First-principles data

Compound	Symmetry	System	Method	Remark	Result
surface reaction SiH3CH3_ads → CH3_ads + SiH3_ads on Mo3Si(110), Si termination	-	-	rev-vdW-DF2	-	C-Si distance in the transition state (breaking bond) 2.26 Å; magnitude of the transition state's imaginary frequency (rigid slab) 290 cm-1; net Bader charge on the adsorbate in the transition state -0.58 e; zero-point correction to the forward barrier -0.04 eV
intermetallic Mo3Al	Pm-3n	Mo randomly substituted for Al, concentration 48% on the aluminum sublattice, 12.0 per 100 sites overall, frozen ions, orientationally averaged	LDA + Kubo-Greenwood on PBEsol geometries	not checked against measurements	residual resistivity 78.8 μΩ cm; residual resistivity per defect concentration 6.6 μΩ cm per % of sites
decomposition of surface-bound CHCHCCHCHC to surface-bound CCHCHCCHC and hydrogen adatom on Co(0001)	-	-	rev-vdW-DF2	not checked against measurements	reaction energy (each species adsorbed separately) -0.01 eV
ferroelectric orthorhombic phase of HfO2 with 75% Zr on cation sites, the dopants filling neighbouring cation layers perpendicular to [010] one after another	-	fully relaxed Zr24Hf8O64 supercell	HSE06 on r2SCAN+rVV10 geometries	-	calculated band gap (counting any defect levels) 5.6 eV
the gas-phase abstraction RhF6 + H → RhF5 + HF	-	-	PW6B95-D3(BJ)//ωB97X-D3(BJ)	the same calculation in ωB97M-V missed its lab check on transition metals' reaction enthalpies	reaction enthalpy at 298 K -387.6 kJ/mol
solid Y(iPr-guan)3	-	crystalline molecular solid, P-1 symmetry, primitive-cell Z = 2	rev-vdW-DF2	this method missed its lab check on differences between like compounds; probably too high, as the crystal has no thermal expansion or disorder	sublimation entropy at 298 K and 1 bar 260 J/(mol K)
Al(ads) on Cu(111)	-	-	RPBE//rev-vdW-DF2	the same calculation in rev-vdW-DF2 missed its lab check	formation energy (against Al(s)) 0.49 eV
diffusion of the Sc vacancy along the coincidence interface of Al3Sc(111) with Ti(0001)	-	1:4 surface unit cells, twist angle 0°, in-plane strain in Ti of -1.6% and -1.6%	DFT-PBEsol	the same calculation in r2SCAN missed its lab check; an idealized interface	migration barrier (along [10-1]) 2.21 eV; migration barrier (along [-12-1]) 2.21 eV; migration barrier in the easiest direction minus the bulk's -1.31 eV; migration barrier in the easiest direction minus the bulk's, plus the segregation energy -1.34 eV
amorphous In-Ga-Zn oxide (In:Ga:Zn = 2:1:1)	-	Ga atom (bonded to 4 O; 2.80 Å from the defect) at interstitial H (charge -1; as H on metal; nearest metals In at 1.8 Å, In at 1.9 Å, Ga at 2.8 Å, In at 3.4 Å and Ga at 3.5 Å)	DFT-r2SCAN	not checked against measurements; a learned potential made the glass; usually not the lowest form at this charge; without the cell's charged background, about 0.2 eV higher per unit of positive charge; with the core hole its sign may differ	initial-state Ga 1s binding-energy shift (relative to its element's mean in the defect-free film) -0.19 eV; initial-state Ga 1s binding-energy shift (relative to the same atom without the defect) 0.03 eV
O2_ads → 2 O_ads on Ru(0001) (preadsorbed Cp, 1.3 nm⁻²)	-	surface cell area 1.59 nm²	RPBE//rev-vdW-DF2	-	reverse activation barrier from the separately adsorbed products 3.46 eV
gas-phase ion-pair formation e⁻ + HfCp2Me → HfCp2⁺ + CH3⁻ + e⁻	-	-	r2SCAN-D4//ωB97X-D3(BJ)	not checked against measurements	thermochemical threshold energy at 0 K 8.52 eV
Be-doped rock-salt MgO (1 Be replacing Mg in 16 formula units)	-	(111) film, +1% epitaxial strain, Cm phase	DFT (LDA)	not checked against measurements	strain energy relative to the stress-free cell 4.2 meV per formula unit; mean in-plane stress (positive if tensile) 3.7 GPa
a-InGaZnO (In:Ga:Zn = 1:2:1)	-	In atom (bonded to 6 O; 3.93 Å from the defect) at interstitial H (charge -1; as H on metal; nearest metals Ga at 1.6 Å, Ga at 2.4 Å, Ga at 2.7 Å, Ga at 2.8 Å and Zn at 3.4 Å)	DFT-r2SCAN	not checked against measurements; a learned potential made the glass; usually not the lowest form at this charge; without the cell's charged background, about 0.2 eV higher per unit of positive charge; with the core hole its sign may differ	initial-state In 1s binding-energy shift (relative to its element's mean in the defect-free film) 0.12 eV; initial-state In 1s binding-energy shift (relative to the same atom without the defect) -0.12 eV
a-SiO2 slab with 4.1 surface OH per nm²	-	reaction Mo(CO)6 → Mo(CO)5* + CO at a full inhibitor layer of (dimethylamino)trimethylsilane (bound by SiMe3(NMe2) + H* → SiC3H9* + C2H7N; 2.8 per nm²), 1.45 nm² surface unit cell, gas-phase pressure of 10 Pa	transition-state theory on optB88-vdW//r2SCAN+rVV10	not checked against measurements; one patch of a glass that a learned potential made; the slab has a lower form; with estimated vibrations	log10 of the net rate per site in s⁻¹, ignoring competing reactions (150 °C) -17.6; log10 of the net rate per site in s⁻¹, ignoring competing reactions (250 °C) -14.3; log10 of the net rate per site in s⁻¹, ignoring competing reactions (350 °C) -12.1
the reaction Al(CH3CH(CH2)CH3)* + H* → Al* + CH3CH(CH3)CH3* on Al/Ni-terminated NiAl(110)	-	-	rev-vdW-DF2	this method puts whole depositions too far uphill	reaction energy (each species adsorbed separately) 0.52 eV
the reaction Ti(NH2)F4* → TiF4* + NH2* on N/Ti-terminated TiN(100)	-	-	harmonic transition-state theory on r2SCAN+rVV10//rev-vdW-DF2	the same calculation in rev-vdW-DF2 missed its lab check on barriers	log10 of the forward rate constant in s⁻¹ (200 °C) -1.4; log10 of the forward rate constant in s⁻¹ (300 °C) 1.1; log10 of the forward rate constant in s⁻¹ (400 °C) 2.9; log10 of the backward rate constant in s⁻¹ (300 °C, per site at unit coverages) 5.0
clean W(110) surface	-	reaction Si(nPr)(OMe)3 → Si(nPr)(OMe)2* + OMe* (Si(nPr)(OMe)3 = trimethoxy(propyl)silane), 1.13 nm² surface unit cell, gas-phase pressure of 10 Pa	transition-state theory on r2SCAN+rVV10	this method missed its lab check on sticking probabilities; the adsorbed molecule has a nearly broken bond	log10 of the net rate per site in s⁻¹, ignoring competing reactions (150 °C) 4.3; log10 of the net rate per site in s⁻¹, ignoring competing reactions (250 °C) 4.3; log10 of the net rate per site in s⁻¹, ignoring competing reactions (350 °C) 4.2; log10 of the net rate per site in s⁻¹, ignoring competing reactions (450 °C) 4.0
a-InGaZnO (In:Ga:Zn = 1:3:2)	-	O atom (bonded to 2 Ga and 1 Zn; 2.58 Å from the defect) at an O vacancy holding one H (charge -1; as H on metal; the missing O was bonded to 2 In, 1 Ga and 1 Zn; nearest metals Ga at 1.8 Å, In at 1.9 Å, Zn at 2.6 Å, In at 3.0 Å and Ga at 3.6 Å)	DFT-r2SCAN	such values missed their lab check; a learned potential made the glass; it may ionize in a larger cell; metals trap two of the electrons, and in HSE06 such forms are almost never as stable as charge +1	quadrupole coupling C_Q of ¹⁷O 4.56 MHz; field-gradient asymmetry η 0.44
N on O's site in amorphous Ga-Zn oxide (Ga:Zn = 1:5)	-	at an O site originally bonded to Ga at 1.87 Å, Zn at 2.02 Å, Zn at 2.03 Å, Zn at 2.12 Å	DFT-HSE06	a learned potential made the glass; not checked against measurements, and a related check on crystals missed; a single hole may be bound too weakly; one site in one model	effective correlation energy U 0.25 eV
non-crystalline InGaZnO4 formed by cooling at 3 kelvin per picosecond	-	O atom (bonded to 2 In and 1 Zn; 3.81 Å from the defect) at interstitial H (charge +1; as a hydroxyl; nearest metals Zn at 2.6 Å, Ga at 2.6 Å, Zn at 2.7 Å, In at 2.8 Å and In at 3.2 Å)	LAK on r2SCAN geometries	such values missed their lab check; a learned potential made the glass; includes a lasting rearrangement of the glass	quadrupole coupling C_Q of ¹⁷O 4.88 MHz
clean C54-TiSi2(001)	-	reaction [C6H6N]* + Ru(tmm)(CO)3 → [C6H6N]Ru(tmm)(CO)2* + CO (Ru(tmm)(CO)3 = tricarbonyl(trimethylenemethane)ruthenium) at a full inhibitor layer of aniline (bound by aniline → C6H6N* + H*; 4.5 per nm²), 1.57 nm² surface unit cell, gas-phase pressure of 10 Pa	transition-state theory on r2SCAN+rVV10	not checked against measurements; from a constrained structure, not a true saddle; the final products' energy is unknown; the slab has a lower form; with estimated vibrations	log10 of the net rate per site in s⁻¹, ignoring competing reactions (150 °C) -74.2; log10 of the net rate per site in s⁻¹, ignoring competing reactions (250 °C) -60.5; log10 of the net rate per site in s⁻¹, ignoring competing reactions (350 °C) -51.1
diamond cubic Si	Fd-3m	Ru_i center	DD-RSH-CAM	a lower state may be missing; a charge may not be stable; this method missed its lab check	highest stable charge 1 e; lowest stable charge 0.00 e
amorphous HfO2 network	-	one Ne atom	rev-vdW-DF2 on r2SCAN+rVV10 geometries	not checked against measurements; a learned potential made the glass; in some cells a structure isn't fully relaxed	solution energy at the lowest site (from the free gas, negative if bound, median over 5 cells) 0.55 eV
pristine InP (110) facet	-	surface In atom (bonded to 3 P, and to O of the adsorbate; 0.5 Å below the adsorbate-free surface's top heavy atom) beside intact adsorbed EtOH, adsorbed at a surface density of 0.68 × 10¹⁴ per cm²	PBEsol ΔSCF on r2SCAN+rVV10 geometries	its lab check passed, but had no case like this; its calibration, in a metal, may not carry over	core-level In 3d5/2 binding energy (from the vacuum level of the adsorbate-free surface, calibrated to one measured line) 449.21 eV